beta-Si3N4 (10-10) (clean surface), C atom (in C3H9Si; bonded to 3 H and Si; C-Si 1.88 Å) of reacted SiMe3Cl (split into C3H9Si (on N) and Cl (on Si)), adsorbed at a surface density of 0.76 × 10¹⁴ per cm² by r2SCAN ΔSCF on r2SCAN+rVV10 geometries (remark: not checked against measurements; other products may be lower) → core-level shift (CLS) of C 1s relative to the C atom with 3 H and one Si as nearest neighbors in the free Me3SiCl molecule -0.59 eV, initial-state C 1s binding energy shift vs. C bonded to 3 H and Si in gas-phase SiMe3Cl 0.58 eV, ΔE_FS(C 1s) relative to C bonded to 3 H and Si in gaseous SiMe3Cl -1.17 eV
bare (110)-oriented tungsten surface, C atom (bonded to 3 H and N; one of 6 alike) of intact adsorbed HfCp(NMe2)3, adsorbed at a surface density of 0.88 × 10¹⁴ per cm² by RPBE ΔSCF on r2SCAN+rVV10 geometries (remark: not checked against measurements; partly dissociated, with a bond stretched by over 18%; the hole is probably overscreened in this small cell; a charge-transfer final state, so the main line may lie higher) → chemical shift ΔE_b of the C 1s core level, vacuum-referenced by adding the adsorbate-free surface's work function, relative to C bound to 3 H and N in an isolated HfCp(NMe2)3 molecule -0.02 eV
dehydrated a-SiO2 (strained, exposed Si sites, 1.4 free OH nm⁻²), C atom (in C8H11O2Si; bonded to H and 2 C; one of 5 alike) of reacted SiPh(OMe)3 (split into C8H11O2Si (on O) and CH3O (on Si)), adsorbed at a surface density of 0.69 × 10¹⁴ per cm² by r2SCAN ΔSCF on r2SCAN+rVV10 geometries (remark: not checked against measurements; one small patch, and a learned potential made the glass; the surface is metastable, as it has a lower form; other products may be lower) → core-level C 1s binding-energy shift (relative to C bonded to H and 2 C in gaseous SiPh(OMe)3, a mean over 5 such atoms) -0.61 eV, initial-state part of the C 1s shift (relative to C bonded to H and 2 C in gaseous SiPh(OMe)3, a mean over 5 such atoms) -0.07 eV, final-state (screening) part of the C 1s shift (relative to C bonded to H and 2 C in gaseous SiPh(OMe)3, a mean over 5 such atoms) -0.54 eV
bare zinc-blende ZnS(110), C atom (bonded to H and 2 C; one of 5 alike) of intact adsorbed aniline, coverage 0.82 per nm² by r2SCAN ΔSCF on r2SCAN+rVV10 geometries (remark: not checked against measurements) → ΔE_B C 1s vs. gas-phase aniline C bonded to H and 2 C, mean over 5 such atoms 0.23 eV, initial-state part of the C 1s shift (relative to C bonded to H and 2 C in gaseous aniline, a mean over 5 such atoms) 1.44 eV, final-state (screening) part of the C 1s shift (relative to C bonded to H and 2 C in gaseous aniline, a mean over 5 such atoms) -1.21 eV